First-principles data

When a substitutional Co impurity at the Ti site in TiS3 [P2_1/m, No. 11] (Co doping level: 12.5%) is calculated with BEEF-vdW (remark: doubtful: the moment doesn't fit the electron count, so bands are partly filled on this k-mesh), the total spin magnetic moment of the cell is 0.801 Bohr magnetons and the maximum spin magnetic moment on a single atom is 0.382 Bohr magnetons.